formula & symmetry & case & functional & calculated band gap [eV] \\
\hline
ordered W0.5Mo0.5Se0.5STe0.5 & - & two-dimensional (2D) nanosheet, uniaxial Δa/a0 = +1.6% at fixed transverse dimensions, with a the shortest lattice vector & HSE06@PBE & 2.0 \\
AgAu5Sn2 & Pm & - & rSCAN & 0.0 \\
rhombohedral NaAsF6 & - & - & PBE & 4.7 \\
LuGaPAs & Pmm2 & +0.8% biaxial strain in the (010) plane & PBE & 0.2 \\